Calculated properties

## BaClBr [R-3m, No. 166]
GGA-PBEsol results
volume: 34.0 Å³/atom